First-principles data

Compound & Symmetry & Case & Functional & Calculated band gap [eV] & experiment \\
\hline
Sr$_{2}$BiH & No. 123 & - & DFT (PBE) & 0.00 & - \\
trigonal Mg3SSeTe & P3m1 & - & HSE06@PBE & 2.17 & - \\
In$_{7}$P$_{4}$As$_{3}$ & No. 8 & - & PBE0@PBE & 1.47 & - \\
D023 TiAl3 & I4/mmm & - & optB86b-vdW & 0.00 & TiAl3 (phase not stated): band gap 0 eV (metallic, no gap) \\
tetragonal barium titanate & - & external pressure of 8 GPa & HSE06 hybrid DFT & 3.36 & BaTiO3 (P4mm) at ambient pressure: band gap 3.25 eV \\
CsCl-type YCu & - & external pressure of 2 GPa & DFT-LDA & 0.00 & YCu (B2 (CsCl type), Pm-3m) at ambient pressure: band gap 0 eV (a metal, no gap) \\
aluminum telluride & No. 169 & - & PBE0@PBE & 2.50 & Al2Te3 (phase not stated): band gap 2.5 eV \\
IrSi$_{2}$ & No. 225 & under uniaxial strain of +1.2% in the [001] direction & DFT (PBEsol) & 0.00 & - \\